{"formula": "the gas-phase reaction TeH(OSiMe3) → Te + SiMe3(OH)", "xc": "r²SCAN-D4//PBE0-D3(BJ)", "remark": "not checked against measurements; the products need a change of spin", "activation enthalpy at 298 K (one step) [kJ/mol]": 157.3}
{"formula": "gas-phase oxidative addition Ir(MeCp) + NH3 → IrH(MeCp)(NH2)", "xc": "r²SCAN-D4//ωB97X-D3(BJ)", "remark": "the same calculation in ωB97M-V missed its lab check on activation energies; strong spin-orbit coupling is left out", "activation enthalpy at 298 K (from separated reactants, triplet path) [kJ/mol]": -88.8}
{"formula": "gas-phase silyl group transfer between MoOCl4 and SiHCl3 producing MoO(SiCl3)Cl3 and HCl", "xc": "CCSD(T)//ωB97X-D3(BJ) (ωB97X-V for some structures)", "remark": "not checked against measurements; its basis overbinds saddles with such heavy atoms, so the barrier is probably too low", "activation enthalpy at 298 K (from separated reactants, singlet path) [kJ/mol]": 135.0}
{"formula": "RuCl2(CO)2 + HCl → RuHCl3(CO)2 (gas phase, oxidative addition)", "xc": "PW6B95-D3(BJ)//ωB97X-D3(BJ)", "remark": "the same calculation in ωB97M-V missed its lab check on activation energies", "activation enthalpy at 298 K (from separated reactants, singlet path) [kJ/mol]": 69.7}
{"formula": "the gas-phase ligand exchange SiBr4 + Al(CH3)2Cl → SiBr3Cl + Al(CH3)2Br", "xc": "ωB97M-V//ωB97X-D3(BJ)", "remark": "not checked against measurements", "activation enthalpy at 298 K (from separated reactants, singlet path) [kJ/mol]": 59.5}
{"formula": "gas-phase reaction Al(EtCp)(CH3)2 → AlH(CH3)2 + cyclo[C(CHCH3)CHCHCHCH]", "xc": "ωB97M(2)//PBE0-D3(BJ)", "remark": "the same calculation in ωB97M-V missed its lab check on main-group barriers; the saddle lies below the separated products; a bond opens before this saddle, over an unknown barrier", "activation enthalpy at 298 K (one step) [kJ/mol]": 171.2}
{"formula": "gas-phase protolytic ligand exchange between TaCl5 and (CH3)3CNH2 forming Ta((CH3)3CNH)Cl4 and HCl", "xc": "PW6B95-D3(BJ)//ωB97X-D3(BJ)", "remark": "the same calculation in ωB97M-V missed its lab check on activation energies", "activation enthalpy at 298 K (from separated reactants, singlet path) [kJ/mol]": 29.2}
{"formula": "gas-phase reaction RhCp(chd) + H2 → RhH(chd) + CpH", "case": "chd: 1,3-cyclohexadiene", "xc": "r²SCAN-D4//PBE0-D3(BJ)", "remark": "not checked against measurements; the saddle lies below the separated products; oxidative addition wasn't searched", "activation enthalpy at 298 K (one step, from separated reactants) [kJ/mol]": 148.0}
{"formula": "gas-phase reaction CoCp(CO)2 + SiH(NH2)3 → CoH(CO)2 + Si(NH2)3(cyclo[CHCHCHCHCH])", "case": "second reactant: a molecular model of a hydride on nitride; surface modeled: silicon nitride", "xc": "PW6B95-D3(BJ)//ωB97X-D3(BJ)", "remark": "not checked against measurements; the saddle lies below the separated products; another of the model's groups binds in the highest saddle, which may lie too low", "activation enthalpy at 298 K (from separated reactants, triplet path) [kJ/mol]": 116.8}
{"formula": "gas-phase reaction Ti(nPr)Cl3 → TiHCl3 + propene", "xc": "ωB97M(2)//PBE0-D3(BJ)", "remark": "not checked against measurements; the saddle lies below the separated products", "activation enthalpy at 298 K (one step) [kJ/mol]": 125.4}
{"formula": "the gas-phase reaction Ta(OMe)5 + H2S → Ta(OMe)4(SH) + MeOH", "xc": "ωB97M(2)//PBE0-D3(BJ)", "remark": "not checked against measurements; the saddle lies below the separated products; the barrier from the reactants' complex may be much higher", "activation enthalpy at 298 K (one step, from separated reactants) [kJ/mol]": 4.1}
{"formula": "the gas-phase reaction SeI2 + H2O → SeI(OH) + HI", "xc": "r²SCAN-D4//PBE0-D3(BJ)", "remark": "not checked against measurements; the barrier from the reactants' complex may be much higher", "activation enthalpy at 298 K (one step, from separated reactants) [kJ/mol]": 103.8}
{"formula": "the gas-phase reaction Sb(OiPr)3 → SbH(OiPr)2 + Me2CO", "xc": "PBE0-D3(BJ)", "remark": "not checked against measurements", "activation enthalpy at 298 K (one step) [kJ/mol]": 158.1, "activation entropy at 298 K and 1 bar (one step) [J/(mol K)]": -7}
{"formula": "the gas-phase oxidative addition Rh(acac) + N2H4 → Rh(acac)(NH2)2", "case": "acac: acetylacetonate", "xc": "PBE0-D3(BJ)//ωB97X-D3(BJ)", "remark": "the same calculation in ωB97M-V missed its lab check on activation energies; a ground state's spin is unsure", "activation enthalpy at 298 K (from separated reactants, triplet path) [kJ/mol]": 2.5}
{"formula": "gas-phase oxidative addition WCp2 + SiH4 → WH(SiH3)Cp2", "xc": "ωB97M-V//ωB97X-D3(BJ)", "remark": "this method missed its lab check on activation energies; spin-contaminated; strong spin-orbit coupling is left out", "activation enthalpy at 298 K (from separated reactants, singlet path) [kJ/mol]": 29.9}
{"formula": "IrH(CO)3 + HCl → IrH2Cl(CO)3 (gas phase, oxidative addition)", "xc": "PW6B95-D3(BJ)//ωB97X-D3(BJ)", "remark": "the same calculation in ωB97M-V missed its lab check on activation energies", "activation enthalpy at 298 K (from separated reactants, singlet path) [kJ/mol]": 44.3}
{"formula": "gas-phase reaction Hf(NHtBu)(NMe2)3 → Hf(NH2)(NMe2)3 + Me2C=CH2", "xc": "ωB97M(2)//PBE0-D3(BJ)", "remark": "not checked against measurements", "activation enthalpy at 298 K (one step) [kJ/mol]": 292.7}
{"formula": "the gas-phase reaction HfCl3(NMe2) → HfHCl3 + MeN=CH2", "xc": "PBE0-D3(BJ)", "remark": "not checked against measurements; the saddle lies below the separated products", "activation enthalpy at 298 K (one step) [kJ/mol]": 192.2, "activation entropy at 298 K and 1 bar (one step) [J/(mol K)]": -8}
{"formula": "gas-phase reaction Mo(EtCp)2H2 + NH3 → Mo(EtCp)H2(NH2) + EtCpH", "xc": "ωB97M-V//PBE0-D3(BJ)", "remark": "not checked against measurements; the saddle lies below the separated products; the barrier from the reactants' complex may be much higher", "activation enthalpy at 298 K (one step, from separated reactants) [kJ/mol]": 217.5, "Gibbs energy of activation at 298 K and 1 bar (one step, from separated reactants) [kJ/mol]": 263, "Gibbs energy of activation at 500 K and 1 bar (one step, from separated reactants) [kJ/mol]": 296, "Gibbs energy of activation at 700 K and 1 bar (one step, from separated reactants) [kJ/mol]": 327}
{"formula": "gas-phase ligand-exchange reaction RhCl3 + Si2H6 → RhHCl2 + SiH3SiH2Cl", "xc": "PW6B95-D3(BJ)//ωB97X-D3(BJ)", "remark": "not checked against measurements; a ground state's spin is unsure", "activation enthalpy at 298 K (from separated reactants, triplet path) [kJ/mol]": -60.8}
{"formula": "gas-phase reaction MoF6 + Si(CH3)(OSiH3)3 → Mo(CH3)F5 + SiF(OSiH3)3", "case": "second reactant: a molecular model of a methyl; surface modeled: a low-k organosilicate", "xc": "r²SCAN-D4//ωB97X-D3(BJ)", "remark": "not checked against measurements", "activation enthalpy at 298 K (from separated reactants, singlet path) [kJ/mol]": 188.8}
{"formula": "gas-phase reaction WBr5 + NH3 → WBr4(NH2) + HBr", "xc": "ωB97M-V//PBE0-D3(BJ)", "remark": "not checked against measurements; spin-orbit coupling is treated only roughly; the barrier from the reactants' complex may be much higher", "activation enthalpy at 298 K (one step, from separated reactants) [kJ/mol]": 27.6, "Gibbs energy of activation at 298 K and 1 bar (one step, from separated reactants) [kJ/mol]": 71, "Gibbs energy of activation at 500 K and 1 bar (one step, from separated reactants) [kJ/mol]": 102, "Gibbs energy of activation at 700 K and 1 bar (one step, from separated reactants) [kJ/mol]": 133}
{"formula": "the gas-phase reaction Ag(Me-amd) + H2O → Ag(OH) + HMe-amd", "case": "Me-amd: N,N'-dimethylacetamidinato", "xc": "r²SCAN-D4//PBE0-D3(BJ)", "remark": "not checked against measurements; the saddle lies below the separated products; the reactants first form a complex; the barrier from the reactants' complex may be much higher", "activation enthalpy at 298 K (one step, from separated reactants) [kJ/mol]": -75.5}
{"formula": "the gas-phase reaction SiCl(CH3)3 + SiH(OSiH3)3 → SiH(CH3)3 + SiCl(OSiH3)3", "case": "second reactant: a molecular model of a hydride; surface modeled: silica", "xc": "PW6B95-D3(BJ)//ωB97X-D3(BJ)", "remark": "not checked against measurements", "activation enthalpy at 298 K (from separated reactants, singlet path) [kJ/mol]": 155.5}
{"formula": "the gas-phase reaction TiEt(NMe2)3 → TiH(NMe2)3 + C2H4", "xc": "ωB97M-V//PBE0-D3(BJ)", "remark": "not checked against measurements", "activation enthalpy at 298 K (one step) [kJ/mol]": 159.7, "Gibbs energy of activation at 298 K and 1 bar (one step) [kJ/mol]": 163, "Gibbs energy of activation at 500 K and 1 bar (one step) [kJ/mol]": 166, "Gibbs energy of activation at 700 K and 1 bar (one step) [kJ/mol]": 168}
{"formula": "gas-phase reaction Hf(CH3O)(MeCp)2(CH3) + B(OH)(OSiH3)2 → Hf(OB(OSiH3)2)(MeCp)2(CH3) + CH3OH", "case": "second reactant: a molecular model of boron's hydroxyl; surface modeled: silica", "xc": "ωB97M-V//ωB97X-D3(BJ)", "remark": "not checked against measurements", "activation enthalpy at 298 K (from separated reactants, singlet path) [kJ/mol]": -8.0}
{"formula": "the gas-phase reaction AlH2(CH3) → AlH + CH4", "xc": "RPBE//PBE0-D3(BJ)", "remark": "the same calculation in ωB97M-V missed its lab check on main-group barriers", "activation enthalpy at 298 K (one step) [kJ/mol]": 267.9}
{"formula": "the gas-phase protolysis TiI4 + HCl → TiClI3 + HI", "xc": "ωB97M-V//ωB97X-D3(BJ)", "remark": "this method missed its lab check on activation energies", "activation enthalpy at 298 K (from separated reactants, singlet path) [kJ/mol]": 59.5}
{"formula": "gas-phase reaction Si(CH3)3(OCH3) + Si(OH)3(Si(OH)3) → Si(CH3)3(Si(OH)3) + Si(OH)3(OCH3)", "case": "second reactant: a molecular model of an oxygen vacancy, which is an Si-Si bond; surface modeled: silica", "xc": "ωB97M-V//ωB97X-D3(BJ)", "remark": "not checked against measurements", "activation enthalpy at 298 K (from separated reactants, singlet path) [kJ/mol]": 121.7}
{"formula": "gas-phase reaction GeMe3(NHtBu) → GeMe3(NH2) + Me2C=CH2", "xc": "ωB97M(2)//PBE0-D3(BJ)", "remark": "not checked against measurements", "activation enthalpy at 298 K (one step) [kJ/mol]": 278.2}
{"formula": "vapor-phase reaction of Ir(acac)(CO) with CH3OH to form the oxidative-addition product IrH(CH3O)(acac)(CO)", "case": "acac: acetylacetonate", "xc": "r²SCAN-D4//ωB97X-D3(BJ)", "remark": "the same calculation in ωB97M-V missed its lab check on activation energies", "activation enthalpy at 298 K (from separated reactants, singlet path) [kJ/mol]": -76.4}
{"formula": "the gas-phase reaction Ru(CH2CHCH2)2(cod) → RuH(CH2CHCH2)(cod) + CH2CCH2", "case": "cod: 1,5-cyclooctadiene", "xc": "r²SCAN+rVV10//ωB97M-V", "remark": "the same calculation in ωB97M-V missed its lab check on main-group barriers; the saddle lies below the separated products; a bond opens before this saddle, over an unknown barrier", "activation enthalpy at 298 K (one step) [kJ/mol]": 135.6}